Crystal; Space group; Theory; Mean density of states in a window of roughly ±0.2 eV centred on EF [states/eV per atom]
Sn3NbGa2N2; P3m1; HISS; 0.356
PtCu5; P-62m; MS2; 0.365